Simulation summary

PBEsol on HSE06 geometries gives the Ge-Nb pair (Ge_Zr–Nb_Zr) in monoclinic zirconium(IV) oxide in P21/c, monoclinic (charge -2, spin 1/2, about C1 symmetry, nucleus: Nb with 7 O at 2.00 to 2.28 Å, part of the defect and with the most spin) (remark: transition-metal guests' couplings missed their lab check; the orbital term is left out, and may be large) a dipolar ⁹³Nb hyperfine coupling T (A∥ = A_iso + 2T) of -82.5 MHz.
r2SCAN ΔSCF predicts that the La-H pair (La_Zr–H_i) in hafnium zirconate in Pc, monoclinic (polar orthorhombic phase, Hf and Zr in alternate (001) planes, charge 0, atom: Hf with 7 O at 2.02 to 2.29 Å, 3.8 Å from the defect) (remark: such values missed their lab check, which had only other elements; the frozen core may make Hf's shifts 10 to 20% too large) has a Hf 4f XPS chemical shift relative to the defect-free host of -0.15 eV, an initial-state Hf 4f binding-energy shift with respect to the pristine crystal of -0.15 eV and a final-state contribution to the Hf 4f core-level shift relative to the perfect crystal of 0.00 eV.
HSE06 gives a missing As atom near the Al2O3/GaAs(001) interface, As-terminated on the GaAs side (6.5 Å into the GaAs from interface 1, the upper As-terminated (001) face of GaAs against Al2O3, at a site bonded to 4 Ga) (remark: one site in one model; a metastable level; this method missed its lab check) a vertical trap level above EV of GaAs, charge state +1 → 0 of 1.14 eV, a Franck-Condon shift in the final state of the +1 → 0 charge transition of 0.39 eV, a vertical trap level above EV of GaAs, charge state 0 → +1 of 0.34 eV, a Franck-Condon shift in the final state of the 0 → +1 charge transition of 0.41 eV and an offset ΔQ of the potential energy minima in the configuration coordinate diagram, +1/0 of 6.0 amu^½ Å.
HSE06-D3//r2SCAN+rVV10 predicts that HNMe2 adsorbed on Si(111), with one OH on each top Si atom (coverage 0.87 per nm², intact) (remark: not checked against measurements; an idealized termination) has an E_slab+ads − E_slab − E_ads,free of -0.82 eV.
DD-PBE0 on HSE06 geometries gives Ga on Ge's site next to a vacancy of Ge in diamond-cubic Ge in Fd-3m (at the measured lattice, charge -2, spin 1/2, about Cs symmetry, nucleus: Ga with 3 Ge at 2.43 Å, part of the defect, 3.73 Å from the atom with the most spin) (remark: probably depends on the cell's size; sensitive to the k-mesh; the isotropic part lacks core polarization) an isotropic hf interaction constant a of ⁶⁹Ga of -10.5 MHz and an axial hyperfine coupling constant b of ⁶⁹Ga (with A∥ = a + 2b) of 2.53 MHz.
transition-state theory on RPBE//r2SCAN+rVV10 predicts that the reaction O-H* + Si2Cl6 → O-Si(SiCl3)Cl2* + HCl (first ligand exchange; SiCl3 = trichlorosilyl) on TiN(111) surface with every next-layer N site taken by O and H bound to one O in three (0.93 nm² cell) (remark: r2SCAN+rVV10 missed its lab check on barriers) has a log rate (base 10, s⁻¹ per free site) with the gas at 1 Torr as the initial state, at 100 °C of -24.4, a log rate (base 10, s⁻¹ per free site) with the gas at 1 Torr as the initial state, at 200 °C of -19.4, a log rate (base 10, s⁻¹ per free site) with the gas at 1 Torr as the initial state, at 300 °C of -16.1 and a log rate (base 10, s⁻¹ per free site) with the gas at 1 Torr as the initial state, at 400 °C of -13.8.
optB86b-vdW on r2SCAN geometries gives an Ir dopant on a Ni site in nickel monoaluminide in Pm-3m, cubic (rich limits set by the pure elements or spontaneous vacancies, ignoring other compounds) (remark: not checked against measurements) a dissolution energy of Ir from bulk Ir (Ni-rich) of -0.36 eV and a dissolution energy of Ir from bulk Ir (Al-rich) of -1.42 eV.
RPBE//rev-vdW-DF2 predicts that the reaction MoH2Cp2* → MoH2(Cp)* + (Cp)* on Si-terminated Mo5Si3(110) (remark: this method puts whole depositions too far uphill) has a reaction energy E_rxn, non-interacting separate adsorbates of -1.46 eV.
HSE06 predicts that the P-N pair (P_N–N_i) in wurtzite gallium mononitride (charge 0, spin 1/2, about Cs symmetry, nucleus: Ga with 4 N at 1.91 to 1.96 Å, 4.7 Å from the atom with the most spin, mean of 2 alike) (remark: the isotropic part lacks core polarization) has an isotropic hf interaction constant a of ⁶⁹Ga of 24.0 MHz and an axial hyperfine coupling constant b of ⁶⁹Ga (with A∥ = a + 2b) of 2.16 MHz.
PBEsol predicts that the band of the O-H stretch of hydrogen-bonded OH bonded to Hf and Si (one mode per cell) at the reacting site before the step O-HfCl3* + MeNH2 → O-HfCl2(NHMe)* + HCl (earlier: HfCl4 binds at O-H and loses Cl as HCl) on α-cristobalite SiO2(101) with 4.9 single silanols per nm² (1.6 nm² cell) (remark: not checked against measurements) has an infrared intensity I⊥ (per cell, field perpendicular to the surface plane) of 1.7 km/mol.
HSE06 gives a Ru dopant on a Bi site in ferroelectric strontium bismuth tantalum oxide a ZPL energy for electron capture by the +2 charge state of 2.04 eV, a relaxation energy E_rel (electron capture, initial charge +2) of 0.82 eV, an average phonon energy ⟨ħω⟩ for electron trapping at a defect of charge +2 of 74 meV, a classical barrier for nonradiative electron capture in the +2 charge state of 0.46 eV, a free-to-bound emission peak (radiative electron capture, initial q = +2) of 1.22 eV and a photoluminescence linewidth at 300 K for recombination of a conduction-band electron with the defect in charge state +2 of 0.61 eV.
HSE06 predicts that the O vacancy in tetragonal rutile tin(IV) oxide (net spin 1 μB at charge +1 and 0 μB at charge 0) (remark: such barriers missed their lab check, and real ones can be far lower) has a classical activation energy for hole capture at charge 0, from the CC diagram of 0.58 eV.